DFT-PBEsol predicts that ZrSiC<sub>2</sub> in P3m1 ((0001)-plane biaxial strain: -0.75%) (remark: doubtful: the gap is so narrow that the bands may be inverted) has a m<sub>h</sub>* (harmonic average over directions) of 0.226 mₑ.
DFT (r2SCAN) predicts that a free-standing 2D crystal of Sn<sub>2</sub>SeTe (in-plane strain: +1.2%, biaxial) has an E<sub>vac</sub> − E<sub>CBM</sub> of 3.49 eV.
WC gives MnCoAl in I4mm a mean density of states in a window of roughly ±0.2 eV centred on E<sub>F</sub> of 1.000 states/eV per atom, an average electron speed at the Fermi level of 1.995 10⁵ m/s, an electron spin polarization in an energy window around E<sub>F</sub> of 40.02 % and a largest atomic spin magnetic moment of 1.939 μ_B.
hybrid DFT (HSE06) predicts that PbCd2SSe2 in Cm (remark: doubtful) has a m<sub>h</sub>* (harmonic average over directions) of 0.957 mₑ.